Simulation summary

r²SCAN+rVV10 gives one V atom on a free-standing octahedral (1T) TiS$_2$ monolayer missing one S atom from the upper face and a nearest S atom from the lower face (remark: this method missed its lab check; the empty opening is metastable) an energy relative to the free atom (at the transition state for passing through) of -3.12 eV, an energy relative to bulk V (at the transition state for passing through) of 1.79 eV and an energy relative to an adatom on the pristine sheet (at the transition state for passing through) of 1.58 eV.

HSE06+rVV10 on r²SCAN+rVV10 geometries gives single Hf atom on free-standing monolayer 1H-WSe$_2$ with a V_WSe6 vacancy complex (one W and its six Se neighbours missing) (remark: the same calculation in r2SCAN+rVV10 missed its lab check; may not be converged; includes a lasting relaxation of the sheet; the empty opening is metastable) an energy relative to the free atom (at the transition state for passing through) of -8.93 eV and an energy relative to an adatom on the pristine sheet (at the transition state for passing through) of -7.28 eV.